| Formula | Symmetry | Functional | Result |
|---|---|---|---|
| DyNiGe | Pnma, no. 62 | r2SCAN meta-GGA | states at the Fermi level per eV per atom of its element (Dy 5d) 0.49; states at the Fermi level per eV per atom of its element (Ni 3d) 0.63; states at the Fermi level per eV per atom of its element (Ge 4s) 0.020; states at the Fermi level per eV per atom of its element (Ge 4p) 0.43 |
| Sc<sub>2</sub>Ni<sub>12</sub>P<sub>7</sub> | P-6, no. 174 | r2SCAN meta-GGA | states at the Fermi level per eV per atom of its element (Sc 3d) 0.58; states at the Fermi level per eV per atom of its element (Ni 3d) 0.58; states at the Fermi level per eV per atom of its element (P 3p) 0.31 |
| K<sub>2</sub>LuIrO<sub>6</sub> | Fm-3m, no. 225 | r2SCAN meta-GGA | states at the Fermi level per eV per atom of its element (Lu 5d) 0.068; states at the Fermi level per eV per atom of its element (Lu 4f) 0.055; states at the Fermi level per eV per atom of its element (Ir 5d) 1.60; states at the Fermi level per eV per atom of its element (O 2p) 0.48 |
| ScZnGa | P-6m2, no. 187 | r2SCAN meta-GGA | states at the Fermi level per eV per atom of its element (Sc 3d) 1.16; states at the Fermi level per eV per atom of its element (Zn 3d) 0.019; states at the Fermi level per eV per atom of its element (Ga 4s) 0.009; states at the Fermi level per eV per atom of its element (Ga 4p) 0.24 |